First-principles data

formula  method  remark  vibrational thermal conductivity at 300 K [W/m-K]
melt-quenched amorphous Fe0.81Ni0.07B0.12  r²SCAN  a learned potential made the glass; this method failed its lab check  0.98
melt-quenched amorphous Fe0.68Zr0.14B0.18  r²SCAN  a learned potential made the glass; this method failed its lab check  0.75
melt-quenched amorphous Fe0.76Zr0.02Si0.13B0.09  r²SCAN  a learned potential made the glass; this method failed its lab check  0.88
amorphous Co73Ta17Cu10  r²SCAN  a learned potential made the glass; some cells are partly ordered; this method failed its lab check  0.70
melt-quenched amorphous Co0.54Fe0.2B0.26  r²SCAN  a learned potential made the glass; this method failed its lab check  0.92
amorphous Co50Fe21Si17Nb12  r²SCAN  a learned potential made the glass; this method failed its lab check  0.83
melt-quenched amorphous Co0.75W0.05B0.2  r²SCAN  a learned potential made the glass; this method failed its lab check  0.80
melt-quenched amorphous Co0.85Nb0.1Zr0.05  r²SCAN  a learned potential made the glass; some cells are partly ordered; this method failed its lab check  0.91